DFT results

r2SCAN meta-GGA run on TaAlSrO5 [C2/c, monoclinic] finished: average Sr Bader charge = 1.65 e, average Al Bader charge = 2.56 e, average Ta Bader charge = 3.07 e, average O Bader charge = -1.46 e
r2SCAN meta-GGA run on Sr2Cu3AgGe4 [P-4m2] finished: average Sr Bader charge = 1.38 e, average Cu Bader charge = -0.24 e, average Ag Bader charge = -0.36 e, average Ge Bader charge = -0.42 e
r2SCAN meta-GGA run on Ga4Au3PtSr2 [P-4m2, tetragonal] finished: average Sr Bader charge = 1.45 e, average Pt Bader charge = -1.05 e, average Au Bader charge = -1.12 e, average Ga Bader charge = 0.38 e
r2SCAN meta-GGA run on Gd3AsS5Cl2 [Cc, monoclinic] finished: average Gd Bader charge = 2.00 e, average As Bader charge = 0.82 e, average S Bader charge = -1.06 e, average Cl Bader charge = -0.75 e
r2SCAN+rVV10 run on CH7N9 [P21/c, monoclinic] finished: average C Bader charge = 1.84 e, average H Bader charge = 0.47 e, average N Bader charge = -0.57 e
r2SCAN meta-GGA run on BaMgPdAg [R3m] finished: average Ba Bader charge = 1.22 e, average Mg Bader charge = 1.39 e, average Pd Bader charge = -1.56 e, average Ag Bader charge = -1.05 e
r2SCAN meta-GGA run on Ga8Ag2Mg [C2/m, monoclinic] finished: average Mg Bader charge = 1.57 e, average Ag Bader charge = -0.54 e, average Ga Bader charge = -0.06 e
r2SCAN meta-GGA run on ScAgSeS [R3m, rhombohedral] finished: average Ag Bader charge = 0.39 e, average Sc Bader charge = 1.84 e, average Se Bader charge = -1.05 e, average S Bader charge = -1.18 e